DFT results

## Y-Mg-Pd-Zn compound Y4MgPdZn2 (space group R-3m, rhombohedral)
r²SCAN results
absorption of a small sphere in water (400 to 700 nm): 20 μm²/μm³
absorption of a small sphere in water (700 to 1350 nm): 8.0 μm²/μm³

## Hf-Ir-Sn compound Hf2Ir5Sn (space group Pbam, orthorhombic)
r²SCAN results
absorption of a small sphere in water (400 to 700 nm): 7.6 μm²/μm³
absorption of a small sphere in water (700 to 1350 nm): 3.0 μm²/μm³

## Sc-Ru-Pt-Zn compound ScRuPtZn (space group Pmmm, orthorhombic)
r²SCAN results
absorption of a small sphere in water (400 to 700 nm): 12 μm²/μm³
absorption of a small sphere in water (700 to 1350 nm): 5.7 μm²/μm³

## Sc-Zn-In-Sn compound ScZnInSn (space group Pmmm, orthorhombic)
r²SCAN results
absorption of a small sphere in water (400 to 700 nm): 14 μm²/μm³
absorption of a small sphere in water (700 to 1350 nm): 3.7 μm²/μm³

## ordered Zr0.5Ti0.5Fe (space group P4/mmm, tetragonal)
r²SCAN results
absorption of a small sphere in water (400 to 700 nm): 13 μm²/μm³
absorption of a small sphere in water (700 to 1350 nm): 6.5 μm²/μm³

## Ba-Sr-Zn compound BaSr2Zn6 (space group P6/mmm, hexagonal)
r²SCAN results
absorption of a small sphere in water (400 to 700 nm): 42 μm²/μm³
absorption of a small sphere in water (700 to 1350 nm): 5.6 μm²/μm³

## Sc-Pd-Zn compound Sc3Pd2Zn4 (space group C2/m, monoclinic)
r²SCAN results
absorption of a small sphere in water (400 to 700 nm): 19 μm²/μm³
absorption of a small sphere in water (700 to 1350 nm): 5.6 μm²/μm³

## strontium gallium titanium oxide (Sr3GaTi2O9) (space group P-3m1, trigonal)
r²SCAN results
absorption of a small sphere in water (400 to 700 nm): 0.37 μm²/μm³
absorption of a small sphere in water (700 to 1350 nm): 2.4 μm²/μm³